evGW0@r2SCAN predicts that Zn2Cd3Se3Te2 (Cm, monoclinic) (-2.25% [100] uniaxial strain) has a calculated E_gap of 1.63 eV. HSE06 gives Co5USi3 (P4/mmm, tetragonal) (+2.25% (001) biaxial strain) a calculated E_gap of 0.00 eV. HSE06 gives Al8Pt4IrCo (C2/m, monoclinic) (-0.8% (010) biaxial strain) a calculated E_gap of 0.00 eV. GGA-PBEsol predicts that Fe2Pd3 (Cmcm) (spins parallel) has a calculated E_gap of 0.00 eV. r2SCAN+D3(BJ) gives NbSe2 (P6_3/mmc, hexagonal) (-1.5% [1-100] uniaxial strain) a calculated E_gap of 0.00 eV. In experiments on unstrained NbSe2 (trigonal prismatic polymorph), the band gap is 0 eV (a metal, no gap). r2SCAN+D3(BJ) gives P2S3 (Pnma, orthorhombic) a calculated E_gap of 0.94 eV. HSE06 predicts that Cu2MnHfS4 (Fmm2) has a calculated E_gap of 2.76 eV. TASK gives Sc6O (P-31m) a calculated E_gap of 0.00 eV. SCAN predicts that Fe3Mn (R-3m, rhombohedral) has a calculated E_gap of 0.00 eV. LAK predicts that Be3HgS3Te (R3m, rhombohedral) has a calculated E_gap of 0.00 eV. HSE03 gives UNi5Si3 (P4/mmm) a calculated E_gap of 0.00 eV. HSE06 predicts that Fe4TaHf3 (P4/mmm, tetragonal) has a calculated E_gap of 0.00 eV. HISS predicts that Zn2Ba (Imma, orthorhombic) has a calculated E_gap of 0.00 eV. HSE06 predicts that CrP2Se6 (R3, rhombohedral) (+1.5% (0001) biaxial strain) has a calculated E_gap of 0.00 eV. r²SCAN gives MoRb2Br6 (Fm-3m, cubic) a calculated E_gap of 0.00 eV. HSE06 gives SnCl2 (P6_3mc, hexagonal) a calculated E_gap of 3.18 eV. When SnCl2 (Pnma) is measured, the band gap is 3.9 eV. N12-SX gives C5H4N2O3S2 (P-1, triclinic) a calculated E_gap of 3.11 eV. GGA-PBEsol predicts that Mg2BaP2O8 (P-3, trigonal) (-3% (0001) biaxial strain) has a calculated E_gap of 5.00 eV. HSE06 predicts that Nb3ZrC2P2 (P3m1, trigonal) has a calculated E_gap of 0.00 eV. r²SCAN gives Ti6Co5Ir (Immm) (-1% uniaxial strain along [010]) a calculated E_gap of 0.00 eV. HSE06 predicts that RhTi2 (I4/mmm, tetragonal) (-3% [001] uniaxial strain) has a calculated E_gap of 0.00 eV. In the lab, unstrained RhTi2 (phase not stated) shows a band gap of 0 eV (a metal, no gap). HSE06 gives Au4CaP2 (R-3m, rhombohedral) a calculated E_gap of 0.00 eV. HLE17 predicts that elpasolite InNaCs2F6 has a calculated E_gap of 6.91 eV. HSE06 predicts that SnHgAg2SSe3 (Cm, monoclinic) has a calculated E_gap of 0.45 eV.